First-principles data

bare alpha-Al2O3 (0001), Cl atom (bonded to Sn; one of 2 alike) of intact adsorbed SnCl4, θ = 0.73 nm⁻²
functional: r²SCAN on r²SCAN+rVV10 geometries
remark: partly dissociated, with a bond stretched by over 18%; at best metastable, as a reacted form is lower
ground-state QTAIM charge of Cl: -0.56 e
atoms-in-molecules (AIM) charge on Cl with the core vacancy present and its charge counted: 0.09 e
number of electrons gained by the adsorbate on core-hole formation from Bader analysis, which overestimates the charge transfer: 0.19
highest minus lowest initial-state Cl 2p3/2 core-level shift (CLS) among like atoms: 0.16 eV

w-AlN, Hf_Al-Zn_Al, charge -1, spin 1/2, about Cs symmetry, nucleus: Al with 4 N at 1.87 to 1.90 Å, 5.28 Å from the atom with the most spin
functional: HSE06 hybrid DFT
²⁷Al quadrupolar coupling constant: 2.01 MHz
η_EFG: 0.28
Voronoi spin population of the atom: 0.008 electrons
site-projected net spin of s character (PAW sphere): 0.002 electrons
N_p↑ − N_p↓ in the atom's PAW sphere: 0.002 electrons
d-orbital spin population in the atom's PAW sphere: 0.001 electrons

HCHO on the DMBD-covered Ru(0001) surface (1.3 DMBD nm⁻²), 1.59 nm² cell, dmbd: 2,3-dimethylbutadiene
functional: RPBE//rev-vdW-DF2
remark: the same calculation in rev-vdW-DF2 missed its lab check on clean surfaces; the clean surface's cell may differ in width
change in adsorption energy relative to the clean surface (positive = weaker binding): 0.03 eV

amorphous Ga-Zn oxide (Ga:Zn = 5:1), O atom (neighbours Ga at 1.88 Å (which has 5 O), Zn at 1.91 Å (4 O), Ga at 2.01 Å (5 O)), defect-free, quenched sample 3, 1 eV broadening, energy scale calibrated to ZnO's measured peak
functional: LAK with a full core hole on r²SCAN geometries
remark: not checked against measurements; a learned potential made the glass
O K-edge XAS peak cross-section (1st of 2 peaks): 0.84 Mb
O K-edge XAS peak cross-section (peak 2 of 2): 0.91 Mb

4H-SiC, Ge_Si-V_C, hk pair with h on the Si sublattice and k on the C sublattice, net magnetic moment 1 μB when the charge is -1 and 0 μB when it is -2
functional: HISS
remark: such values missed their lab check
vertical defect-to-conduction-band transition energy, initial charge -2: 1.27 eV
vertical emission energy for radiative hole capture at charge state -2: 2.41 eV

Ir [Fm-3m], solute element Sn at the (111)-oriented free surface, unreconstructed vicinal (332) surface, close-packed B-type steps (triangular microfacet), terrace width 12.5 Å, Sn adatom in an fcc hollow site on the terrace, one per 8.1 Å of step length
functional: DFT (PBEsol)
vertical distance above the unrelaxed terrace plane: 2.15 angstrom
shortest Sn-Ir interatomic distance: 2.70 angstrom

hydroxylated m-HfO2(-111) with terminal and bridging OH coverages of 2.3 and 2.3 nm⁻², C atom (in C2H6Al; bonded to 3 H and Al) of the adsorbed product of the step O-H* + AlMe3 → O-AlMe2* + CH4, θ = 0.76 nm⁻²
functional: HSE06 ΔSCF on r²SCAN+rVV10 geometries
remark: its lab check passed, but had no case like this; the product may have lower forms
C 1s core ionization energy (relative to the vacuum level of the surface with no adsorbate, calibrated using one experimental peak): 288.41 eV

surface reaction HCOOH* → COOH* + H* over Rh(111) in the presence of 1.9 adsorbed acac groups per nm², 1.57 nm² cell, acac: acetylacetonate
functional: rev-vdW-DF2
remark: this method missed its lab check on clean surfaces' barriers
forward activation barrier from the adsorbed reactant: 0.39 eV
reverse activation barrier from the separately adsorbed products: 1.18 eV

one H adatom on the clean monoclinic ZrO2(-111) surface
functional: transition-state theory on rev-vdW-DF2 with r²SCAN+rVV10's prefactor
remark: the same calculation in r2SCAN+rVV10 missed its lab check on barriers; it may desorb before it hops
site-to-site jump frequency per path along the easiest direction at 25 °C: 1.8e-14 s⁻¹
site-to-site jump frequency per path along the easiest direction at 100 °C: 4.2e-09 s⁻¹
site-to-site jump frequency per path along the easiest direction at 250 °C: 0.0056 s⁻¹
site-to-site jump frequency per path along the easiest direction at 400 °C: 14 s⁻¹

gaseous Hf(NEt2), name: (diethylamido)hafnium
functional: binary-encounter-Bethe (BEB) theory on Hartree-Fock orbitals with an ωB97M-V threshold
remark: not checked against measurements
total EI cross section (8 eV): 1.73 Å²
total EI cross section (10 eV): 3.38 Å²
total EI cross section (12 eV): 4.85 Å²
total EI cross section (15 eV): 6.94 Å²

bare Ni(111) surface, ordered monolayer of the sulfonic acid C6H6O3S (R-SO3H → RSO3* + ½ H2, R = phenyl), grafting density 3.85 molecules/nm², 2 per simulation cell
functional: rev-vdW-DF2
avg. no. of bonds to substrate: 2.5 per molecule
mean bond length between adsorbate O and surface Ni: 2.03 angstrom

β-Si3N4(0001) with 6.0 NH2/nm² and 6.0 NH/nm², band of the scissor of NH2 bonded to Si (2 modes per cell) at the reacting site after the step N-H* + RuCp2 → N-Ru(C5H5)* + CpH, slab model with a cell area of 1.5 nm²
functional: DFT (PBEsol)
remark: not checked against measurements; the product may have lower forms
integrated IR absorption intensity per cell, polarised along the surface normal: 8.9 km/mol

ZrHfO4 [Pc], Sr_Hf-Ta_Hf, polar orthorhombic phase, Hf and Zr in alternate (001) planes, charge -2, spin 1/2, about C1 symmetry, nucleus: O with 1 Ta at 2.13 Å, 2 Zr at 2.17 to 2.20 Å and 1 Hf at 2.24 Å, 2.13 Å from the atom with the most spin
functional: r²SCAN on HSE06 geometries
remark: in a test radical the isotropic part was over 25% off the all-electron value
¹⁷O isotropic hyperfine coupling constant: -3.07 MHz
¹⁷O dipolar hyperfine coupling T (A∥ = a_iso + 2T): -3.63 MHz

amorphous Ga-Zn-O with Ga:Zn = 1:5, Zn atom (bonded to 4 O; 4.00 Å from the defect) at an O vacancy holding two H (charge +2; as one H on metal and a hydroxyl; the missing O was bonded to 4 Zn; nearest metals Zn at 1.9 Å, Zn at 2.0 Å, Zn at 2.4 Å, Zn at 2.7 Å and Zn at 3.5 Å)
functional: LAK on r²SCAN geometries
remark: such values missed their lab check; a learned potential made the glass
QCC C_Q for Zn-67: -21.4 MHz

TS of In-O bond scission in InCl2(H2O)-OIn(OH)2(H2O) (In2O3 cluster model) via acid hydrolysis by H3O⁺ in aqueous solution, 3 further explicit waters, etchant at 1 mol/L, hydrolysis; at this point: In-O breaks
functional: B3LYP-D4/C-PCM
length of the In–O bond to the leaving group: 3.032 angstrom
imaginary frequency magnitude: 96 cm-1

third transition state in the aqueous cleavage of the Si-Si bond of SiH2(OH)-SiH3 (a cluster model of silicon) by HF2⁻ with NH4⁺, 3 further explicit waters, etchant at 1 mol/L, its parts already together, associative path; at this point: Si-Si breaks
functional: B3LYP-D4/C-PCM
r(Si–Si_leaving): 2.980 angstrom
imaginary frequency magnitude: 110 cm-1